Calculated properties

Calculations on CuCrNI (R3m) with rev-vdW-DF2 (remark: not the ground state) yield an electronic density of states near the Fermi level (within about 0.2 eV) of 0.535 states/eV per atom, a mean magnitude of the group velocity on the Fermi surface of 2.464 10⁵ m/s, a spin polarization around the Fermi energy of 66.73 % and a largest atomic spin magnetic moment of 2.997 μ_B.
With LAK, we obtain for PbSc2TiO6 (R32) (at 6 GPa) a calculated E_g^dir of 2.094 eV.
With PBEsol, we obtain for tantalum tungsten boride (Ta6WB7) (C2/m) a volume of 11.7 Å^3/atom.
With PET-OMat-S (machine-learned potential), we obtain for titanium tantalum silicide (TiTaSi4) (P21/m) (P21/m ordering, 67% unlike pairs) a volume of 14.7 Å^3/atom.
Calculations on wurtzite aluminum arsenide with r²SCAN+rVV10 yield a lowest zone-center optical phonon frequency (negative if imaginary) of 75.34 1/cm.
Calculations on MgZn4O5 (I-4m2) with rigid-ion Morse (force field) yield a G_H of 36.24 GPa, an isotropic Young's modulus in the Voigt–Reuss–Hill (VRH) scheme of 100.4 GPa, an elastic stiffness coefficient c11 of 216.3 GPa, an elastic stiffness coefficient c12 of 83.13 GPa, an elastic stiffness coefficient c13 of 135.4 GPa and an elastic stiffness coefficient c33 of 163.8 GPa.
Calculations on rock-salt AgF (Fm-3m) (-1% biaxial strain in the (110) plane) with AM05 (remark: doubtful) yield an electronic density of states near the Fermi level (within about 0.2 eV) of 0.188 states/eV per atom.
Calculations on InGa2BN4 (Cm) with PBE+D3(BJ) yield a hole effective mass (harmonic mean over directions) of 0.417 m0.
Calculations on CsCl-type MnNi ((110) plane strained biaxially by +2.4%) with r²SCAN (remark: not the ground state) yield an electronic density of states near the Fermi level (within about 0.4 eV) of 0.578 states/eV per atom, a largest atomic spin magnetic moment of 3.903 μ_B, a strain energy per atom of 10.01 meV/atom and an average in-plane normal stress (+ tensile, − compressive) of 5.414 GPa.
Calculations on w-aluminum nitride (-0.5% uniaxial deformation along [1-100]) with PBE+D3(BJ) yield a calculated E_g^dir of 4.229 eV. As measured, unstrained AlN (wurtzite, P63mc) has a band gap of 6.2 eV (300 K, direct).
With BLYP, we obtain for lead hafnium titanium oxide (Pb2HfTiO6) (R3m) a hole effective mass (harmonic mean over directions) of 0.798 m0 and a total-energy difference E − E_Imm2 of 1.77 meV/atom.
Calculations on CsLaSb2O7 (P4/mmm) with r²SCAN yield a D_calc of 5.983 g/cc, a mean nearest-neighbour (NN) spacing of 2.131 angstrom, a lattice constant a of 3.934 angstrom, a unit-cell edge length c of 11.25 angstrom and an average distance from the Sb site to its 5 nearest neighbors of 1.988 angstrom.